Calculated properties

Within rev-vdW-DF2, CH2CCCHCH2CHC on the (111) surface of iridium is found to have a shortest C–Ir bond length between adsorbate and surface of 1.98 Å and a r_max(C–C), adsorbate-internal bonds of 1.53 Å.